Calculated properties

NiW (space group P4/mmm)
functional: PBEsol
formation energy per atom: 0.05 eV/atom

TaHf$_{4}$C$_{5}$ (space group I4/m)
functional: PBEsol
formation energy per atom: -0.99 eV/atom

monoclinic GaInO$_{3}$ (space group C2/m)
functional: r2SCAN
remark: doubtful: it includes the strain energy of another functional's geometry
formation energy per atom: -1.99 eV/atom

ZnHg$_{3}$S$_{2}$Te$_{2}$ (space group Cm)
functional: PET-OMAD-S (machine-learned potential)
formation energy per atom: -0.23 eV/atom

Si$_{5}$GeN$_{8}$ (space group I$\bar{4}$)
functional: PBE
remark: doubtful
formation energy per atom: -0.83 eV/atom

SrBaOI$_{2}$ (space group Ima2)
functional: PBE
formation energy per atom: -2.24 eV/atom

Pt2Mo-type Ni$_{2}$V (space group Immm)
functional: PBE
formation energy per atom: -0.25 eV/atom

GaAl$_{2}$In$_{5}$P$_{3}$Sb$_{5}$ (space group Pm)
functional: SevenNet-l3i5 (machine-learned potential)
formation energy per atom: -0.18 eV/atom